[HSE06] Ba2Cu(BO3)2 (space group #12): ε_∞ = 3.22, RI = 1.79, n_max − n_min = 0.136, reflectance in the transparent region below the gap = 0.081, electronic polarizability = 15.2 Å³ per formula unit
[HSE06] scheelite-type LaAsO4: ε_∞ = 3.54, RI = 1.88, n_max − n_min = 0.016, reflectance in the transparent region below the gap = 0.093, electronic polarizability = 8.75 Å³ per formula unit